According to r2SCAN+SOC, the Lu(Ti) defect in C54 titanium disilicide (1 out of 12) has a substitution energy of 1.47 eV.

According to SevenNet-l3i5 (machine-learned potential), the Li(Cd) defect in orthorhombic As4Cd2Ge [Pnma] (1 out of 8) has a substitution energy of -0.74 eV.

According to DFT-r2SCAN, tetragonal FeMnTi2 [P4/mmm] (remark: doubtful) has a longitudinal acoustic velocity (polycrystalline average) of 4.543 km/s, a transverse acoustic velocity vT in polycrystalline form of 3.317 km/s and a Debye temperature from elastic constants of 450.1 K.

At the DFT-PBEsol level, the neutral V(S) defect (next to 6 Pb) in orthorhombic MgPb3S2Se2 [Pmm2] (32-atom supercell, elemental reference states) shows an E_form of 1.88 eV.

According to DFT-PBEsol, a sheet of rhombohedral CoI3 [R-3] (2-layer stack) (remark: doubtful) has an electron effective mass of 5.11 m_e.

According to r2SCAN+D3(BJ), the neutral Mo(Ti) defect in monoclinic MoSe4Ti [Cm] (supercell size: 36 atoms) has a mean outward NN displacement Δr around the defect of -0.011 Å and a maximum atomic displacement in the host lattice of 0.112 Å.

According to SCAN+rVV10, Li substituting for Ni in V6PtNi [Pm-3] (1 in 4) has a mean density of states in a window of roughly ±0.4 eV centred on EF of 1.095 states/eV per atom.

At the DFT-r2SCAN level, the Ti(Sc) defect in hexagonal Cu3Ga2Sc [P63/mmc] (1 out of 6) shows a substitution energy of 0.73 eV.